Computed values

Formula  Space group  Functional  Fermi-level density of states [per eV per atom]
Cs2LiNiCl6  P-3m1, trigonal  r2SCAN+U+rVV10  0.37
LaMgGa4  P6/mmm, hexagonal  r²SCAN  0.29
TiPd2Pt  Amm2, orthorhombic  r²SCAN  0.28
SrIr3Ga4  P4/mmm, tetragonal  r²SCAN  0.45
LaMgAuGa2  Imm2, orthorhombic  r²SCAN  0.41
BaPdZn2  R-3m, rhombohedral  r²SCAN  0.53
CaLaAg4Si4  P4/mmm, tetragonal  r²SCAN  0.26
Y2IrGe2  C2/m, monoclinic  r²SCAN  0.39
Ti6Rh2Al  C2/m, monoclinic  r²SCAN  0.96
Ti3Se4  P6_3/m, hexagonal  r²SCAN  0.38
Y3PtSe2  Fddd  r²SCAN  0.47
LaNbGe  P4/nmm, tetragonal  r²SCAN  0.48
MnFeAl2  P4/mmm, tetragonal  r²SCAN  0.46
Rh4Ga3Ge  P4/mmm, tetragonal  r²SCAN  0.35
Tl2AgCuBr5  Cmc21  r2SCAN+U+rVV10  0.54
ordered NbSe1.5S0.5  P3m1, trigonal  r2SCAN+rVV10  0.40
Sr3PdAl3Si2  P-62m, hexagonal  r²SCAN  0.40
ordered NiPtGe0.5Si0.5  P4mm, tetragonal  r²SCAN  0.11
Ba2Pt6SnB  R-3m, rhombohedral  r²SCAN  0.25
SrHg3  P6_3/mmc, hexagonal  r²SCAN  0.51
NiPtSn2  P-3m1  r²SCAN  0.41
K2Zn3AlF12  R-3m, rhombohedral  r²SCAN  0.10
Mo2Rh9Cu  P4/mmm, tetragonal  r²SCAN  0.66
Ba3Mg8Zn3  Immm, orthorhombic  r²SCAN  0.59